Simulation summary

PBEsol on HSE06 geometries gives a Ge dangling bond (backed by two Ge and one O) with added F (charge 0; 0.1 Å into the Ge from the interface; nearest its centre are F at 0.9 Å, Ge at 0.9 Å and O at 2.1 Å) in a stack of GeO2 on Ge(001) (remark: atoms' shifts narrowly missed their lab check; one small model of the interface) a change in initial-state O 1s binding energy caused by the defect at one atom 3.4 Å from its centre of -0.05 eV, a change in initial-state Ge 2p binding energy caused by the defect at one atom 3.5 Å from its centre of -0.08 eV, a change in initial-state O 1s binding energy caused by the defect at one atom 3.6 Å from its centre of -0.18 eV, a change in initial-state O 1s binding energy caused by the defect at one atom 3.7 Å from its centre of 0.01 eV, a defect-induced ΔE_B(Ge 2p) (initial state, averaged over 2 atoms 3.8 Å from the defect center) of 0.04 eV and a change in initial-state Ge 2p binding energy caused by the defect at one atom 4.0 Å from its centre of -0.10 eV.